1. Ga4Pd3PtSr2 (No. 115), neutral Pd vacancy (4-fold site), 30-atom cell: DFT-PBEsol density of states within about 0.4 eV of the Fermi energy 0.493 states/eV per atom
2. Cu2FeSc8 (No. 12), neutral Fe on the Cu site, 33-atom cell: DFT-r2SCAN density of states within about 0.4 eV of the Fermi energy 0.791 states/eV per atom
3. Ni2PdFe6Mn3 (No. 99), Ge incorporated on the Ni sublattice (next to 8 Fe and 4 Mn), 1 in 8: BEEF-vdW density of states within about 0.4 eV of the Fermi energy 1.035 states/eV per atom, spin polarisation of the electronic states near the Fermi level -31.42 %, maximum site-projected spin moment 3.270 μB
4. Mo3NbSe4Te4 (No. 156), I incorporated on the Te sublattice (site 2 of 4), 25% I: DFT (LDA) (remark: doubtful: the average over energy may be far from the value at the Fermi level itself, and can even change the other way) density of states within about 0.4 eV of the Fermi energy 0.191 states/eV per atom
5. V2Pt9Ag (P4/mmm), Ni substituting for Pt (site 1 of 4), 1 in 18: r2SCAN+rVV10 density of states within about 0.4 eV of the Fermi energy 0.857 states/eV per atom, spin polarisation of the electronic states near the Fermi level 19.38 %, maximum site-projected spin moment 1.296 μB
6. Co3FeY2Si4 (No. 115): DFT-HSE06 density of states within about 0.4 eV of the Fermi energy 0.269 states/eV per atom
7. Sc3PTe (No. 11): DFT-HSE06 density of states within about 0.4 eV of the Fermi energy 0.552 states/eV per atom
8. SnRe3S4Te4 (No. 160): v2-sregTM density of states within about 0.4 eV of the Fermi energy 0.414 states/eV per atom
9. Rh2CaGe2 (No. 139), Zr incorporated on the Ca sublattice, 1 in 5: DFT-PBEsol density of states within about 0.4 eV of the Fermi energy 0.420 states/eV per atom
10. NiCaAsN (No. 129), Ti incorporated on the Ca sublattice, 1 in 8: DFT-PBEsol density of states within about 0.4 eV of the Fermi energy 0.370 states/eV per atom
11. AlHf4C3 (No. 194), neutral native Hf interstitial, 48-atom cell: DFT-PBEsol density of states within about 0.4 eV of the Fermi energy 0.233 states/eV per atom
12. Ga3Ti7Hf3Sb3 (No. 189), neutral native Sb interstitial, 32-atom cell: DFT-r2SCAN density of states within about 0.4 eV of the Fermi energy 0.627 states/eV per atom
13. InNi6V (No. 123): DFT-PBEsol density of states within about 0.4 eV of the Fermi energy 0.663 states/eV per atom
14. Ag2Ca (No. 74), Zr incorporated on the Ca sublattice, 1 in 8: mBEEF density of states within about 0.4 eV of the Fermi energy 0.514 states/eV per atom
15. SrCu2O3 (Cmmm), Ru substituting for Cu, 1 in 12: DFT-PBEsol (remark: doubtful: two programs disagree under PBEsol) density of states within about 0.4 eV of the Fermi energy 0.320 states/eV per atom, net spin magnetisation per cell 2.993 μB, maximum site-projected spin moment 1.642 μB
16. IrScBaO6 (No. 149): DFT-HSE06 density of states within about 0.4 eV of the Fermi energy 0.251 states/eV per atom, spin polarisation of the electronic states near the Fermi level 99.98 %, maximum site-projected spin moment 0.991 μB
17. Al6PtNi3Ru2 (No. 123): LDA (VWN) density of states within about 0.4 eV of the Fermi energy 0.387 states/eV per atom
18. W8ZnN9 (No. 9), middle pair: DFT-HSE06 (remark: doubtful: the average over energy may be far from the value at the Fermi level itself, and can even change the other way) density of states within about 0.4 eV of the Fermi energy 0.324 states/eV per atom
19. SnNi9Hf2 (No. 123), neutral Sn vacancy, 48-atom cell: DFT-r2SCAN density of states within about 0.4 eV of the Fermi energy 0.759 states/eV per atom
20. Pd13Te3 (No. 227): vdW-DF2 density of states within about 0.4 eV of the Fermi energy 0.603 states/eV per atom
21. CaMg3Al8 (P3m1), neutral Al vacancy (site 3 of 4), 36-atom cell: DFT (LDA) density of states within about 0.4 eV of the Fermi energy 0.432 states/eV per atom
22. Al2NiIr2MnTi2 (No. 115), neutral Ir vacancy (site 1 of 2), 32-atom cell: vdW-DF3-opt2 density of states within about 0.4 eV of the Fermi energy 0.640 states/eV per atom
23. Pt6Ba2BSb (No. 166), neutral Ba vacancy, 30-atom cell: rev-vdW-DF2 density of states within about 0.4 eV of the Fermi energy 0.455 states/eV per atom
24. Ba2VS4 (P21/m), neutral S vacancy (site 1 of 3), 28-atom cell: DFT-PBEsol density of states within about 0.4 eV of the Fermi energy 0.436 states/eV per atom, spin polarisation of the electronic states near the Fermi level 89.98 %, net spin magnetisation per cell 6 μB, maximum site-projected spin moment 1.716 μB